DFT results

At the r2SCAN shifted to the HSE06 gap level, BiRuSe (space group P21/c) shows a static index of refraction (electronic only) of 4.67, an electronic part of the relative permittivity (ε_el) of 21.8, a refractive index at 589 nm of 5.05, a birefringence in the long-wavelength limit of 0.369, a birefringence (λ = 589 nm) of 0.845 and a photon energy at which the direct absorption coefficient reaches 1 μm⁻¹ of 1.04 eV.

At the DFT (r2SCAN) level, Ba1 Ga1 Ir1 Zn2 (space group P4/mmm, tetragonal) shows a ρλ product along the least favorable axis of 34.9 ×10⁻¹⁶ Ω m².

According to DFT (r2SCAN), Ir1 Li4 O6 Ru1 (space group C2, monoclinic) has a heat of formation of -1.64 eV per atom.

According to r2SCAN+rVV10, CaPdBi2 (space group Cmcm) has a wavelength of the dip in R(λ) of 390 nm and a minimum reflectance of the dip of 44 %.

According to DFT (r2SCAN), Am1 K3 O6 Ra2 (space group C2/m, monoclinic) has a hole effective mass at 2 degrees from the crystallographic a direction of 4.5 m_e, a hole mass along the b-axis of 7.6 m_e and an effective mass of holes at 2° to the ab-plane normal of 12 m_e.

According to DFT (r2SCAN), Au6 Mg5 Y1 (space group P2/m, monoclinic) has an Y 4d PDOS per atom integrated over occupied states of 2.5, an yttrium 4d band centre (filled states only, Fermi level at zero) of -2.95 eV, an Au 5d PDOS per atom integrated over occupied states of 9.8 and a gold 5d band centre (filled states only, Fermi level at zero) of -5.04 eV.

According to DFT (r2SCAN), O2 Sn3 Sr7 (space group Cmmm, orthorhombic) has a ħω_p of 1.48 eV, a root-mean-square Fermi velocity of 2.59 ×10⁵ m/s, a resistivity–mean free path product (ρλ) of 68.3 ×10⁻¹⁶ Ω m², a lowest Drude plasma frequency of 1.21 eV, a max. plasma freq. of 1.81 eV and a resistivity × MFP along the best axis of 43.7 ×10⁻¹⁶ Ω m².

According to r2SCAN+rVV10, Y4Bi2Sb (space group I-42d) has an Y–Sb nearest-neighbor distance of 3.09 Å and an Y–Bi nearest-neighbor distance of 3.13 Å.